According to r²SCAN+D3(BJ), a 2D sheet of 1T-tantalum(IV) telluride (P-3m1, no. 164) (2 layers) has an energy of cleavage of 0.45 J m⁻².
At the hybrid DFT (HSE06) level, Al_Ge in LaPd4Ge2 (P42/mnm, no. 136) (1 in 8) shows an electronic DOS in a window of about ±0.4 eV centered on the Fermi energy of 0.421 states/eV per atom.
At the DFT (r2SCAN) level, In_Sc (12-fold site) in Y2Sc2O (P4/mmm, no. 123) (1 in 12) shows an a of 5.058 Å, a c of 4.248 Å, an average distance from the dopant site to its 12 nearest neighbors of 3.406 Å and a ΔV/V (per-atom volumes) of -0.819 %.
At the DFT (r2SCAN) level, a (110)-oriented surface of Ta8V (I4/mmm, no. 139) (13.8 Å film) shows an E_vac − EF of 4.84 eV.
At the DFT (r2SCAN) level, a (11-20)-oriented surface of calcium nitride bromide (R-3m, no. 166) (7.3 Å film) shows an electron affinity of 1.56 eV.
According to DFT (LDA), V_Te⁰ in Y10In3Te3 (P-62m, no. 189) (32-atom cell, from the pure elements) (remark: doubtful: it includes the strain energy of another functional's geometry) has a ΔEf of 4.52 eV.
According to DFT (r2SCAN), Ta4NbAu (Amm2) has an electronic DOS in a window of about ±0.4 eV centered on the Fermi energy of 0.843 states/eV per atom and a ΔE_mix vs. Cmmm Nb5Au and Cmmm Ta5Au of -6.745 meV atom⁻¹.
According to HISS, W substituting for Ti in L12 TiAl3 (Pm-3m) (12.5% W) has an electronic DOS in a window of about ±0.4 eV centered on the Fermi energy of 0.436 states/eV per atom.
At the DFT (r2SCAN) level, Mn substituting for Fe in quadruple perovskite YFe4Cu3O12 (Im-3) (1 in 8) (remark: doubtful) shows an a of 7.279 Å, an average distance from the dopant site to its 6 nearest neighbors of 1.903 Å and a ΔV/V (per-atom volumes) of -0.091 %.
At the DFT (LDA) level, WP2 (C2/m) shows an electronic DOS in a window of about ±0.4 eV centered on the Fermi energy of 0.325 states/eV per atom.
According to DFT-PBEsol, a (100)-oriented surface of HfPt8 (I4/mmm, no. 139) (16.8 Å film) has an E_vac − EF of 5.31 eV.
At the DFT-PBEsol level, a (100)-oriented surface of HfAu4Ga (Cmmm, no. 65) (9.8 Å film) shows an E_vac − EF of 4.92 eV.
According to DFT (LDA), Be_Cu in chalcopyrite-type CuPN2 (1 in 8) (remark: doubtful: it includes the strain energy of another functional's geometry) has a substitution energy of 0.23 eV.
According to DFT-PBEsol, V_Se⁰ (next to 1 Mn and 2 Sn) in a sheet of MnSnSe4 (36-atom cell) (remark: doubtful) has a net spin magnetisation per cell of 16.34 μB.
At the DFT (r2SCAN) level, the (101) surface of Ti4MoN4 (I4/m) (10.7 Å film) shows an average nearest-neighbor distance ⟨dNN⟩ of 2.006 Å, a film thickness t from the outermost nuclear positions of 9.561 Å and a shortest interatomic distance d_min of 1.881 Å.
According to DFT (r2SCAN), V_Be⁰ in BeZn3S2Se2 (Cmm2, no. 35) (32-atom cell) (remark: doubtful: the moment doesn't fit the electron count, so bands are partly filled on this k-mesh) has a net spin magnetisation per cell of 0.889 μB and a largest local spin magnetic moment μ_spin of 0.158 μB.